{"compound": "Magnéli phase V4O7", "system": "(001)-oriented surface", "method": "r2SCAN+U+rVV10", "surface energy γ [J/m²]": 1.4}
{"compound": "BaPbSi2O6", "space_group": "P21", "system": "(100) surface", "method": "r²SCAN", "surface energy γ [J/m²]": 0.6}
{"compound": "InAgSiSe4", "space_group": "I-4", "system": "(101)-oriented surface", "method": "r2SCAN+rVV10", "surface energy γ [J/m²]": 0.5}
{"compound": "BeTa4B3", "space_group": "Pmm2", "system": "(112)-oriented surface", "method": "r²SCAN", "surface energy γ [J/m²]": 3.6}